crystal  space group  theory  density [g/cm³]  cohesive energy [eV/atom]  measured
La2GaN3  Cmc21  DFT (r2SCAN)  6.51  5.35  La2GaN3 (phase not stated): density 6.97 g/cm³ (167 K, calculated from X-ray cell)